{"compound": "Cr_Mo+V_Se defect complex in free-standing 2H-MoSe2 single layer", "method": "HSE06", "remark": "such sites, shapes and spins missed their lab check", "distance from the Cr atom to its nearest neighbour, Se (charge -2) [Å]": 2.43, "Bader charge of the Cr atom (charge -2) [e]": 1.06}
{"compound": "Cr_W in free-standing monolayer 2H-WSe2", "method": "HSE06", "remark": "such sites, shapes and spins missed their lab check", "distance from the Cr atom to its nearest neighbour, Se (charge +1) [Å]": 2.46, "Bader charge of the Cr atom (charge +1) [e]": 1.07, "distance from the Cr atom to its nearest neighbour, Se (charge 0) [Å]": 2.48, "Bader charge of the Cr atom (charge 0) [e]": 1.07, "distance from the Cr atom to its nearest neighbour, Se (charge -1) [Å]": 2.44, "Bader charge of the Cr atom (charge -1) [e]": 1.10}